Calculated properties

Crystal	Symmetry	System	Method	Remark	Result
AlCu	C2/m, No. 12	0.2 at.% excess Cu, cell with β = 125°	PBEsol + dilute-defect thermodynamics	the same calculation in r2SCAN missed its lab check on diffusion in compounds	effective activation energy at 300 °C of diffusion by the Al vacancy, formation plus migration (along c) 1.72 eV; effective activation energy at 300 °C of diffusion by the Cu vacancy, formation plus migration (along c) 1.92 eV; effective activation energy at 300 °C of diffusion by the Al interstitial, formation plus migration (along c) 2.26 eV; effective activation energy at 300 °C of diffusion by the Cu interstitial, formation plus migration (along c) 1.90 eV
Al3Nb	I4/mmm, No. 139	0.2 at.% excess Nb, D022 structure	RPBE + dilute-defect thermodynamics	the same calculation in r2SCAN missed its lab check on diffusion in compounds	effective activation energy at 300 °C of diffusion by the Al vacancy, formation plus migration (along c) 2.52 eV; effective activation energy at 300 °C of diffusion by the Al antisite-vacancy pair, formation plus migration (along c) 12.22 eV; effective activation energy at 300 °C of diffusion by the Nb antisite-vacancy pair, formation plus migration (along c) 2.55 eV; effective activation energy at 300 °C of diffusion by the Al interstitial, formation plus migration (along c) 5.58 eV
Al3Ni5	Cmmm, No. 65	0.2 at.% excess Ni, with the a axis shorter than b	r2SCAN + dilute-defect thermodynamics	this method missed its lab check on diffusion in compounds	effective activation energy at 300 °C of diffusion by the Al vacancy, formation plus migration (along c) 2.69 eV; effective activation energy at 300 °C of diffusion by the Ni vacancy, formation plus migration (along c) 3.17 eV; effective activation energy at 300 °C of diffusion by the Al antisite-vacancy pair, formation plus migration (along c) 4.05 eV; effective activation energy at 300 °C of diffusion by the Ni interstitial, formation plus migration (along c) 4.10 eV